* triclinic InNbF8 (space group P-1): r²SCAN+rVV10 theoretical density 3.72 g cm⁻³, formation energy ΔE_cp relative to the most competing phases 20 meV atom⁻¹, cohesive energy of the solid 4.78 eV atom⁻¹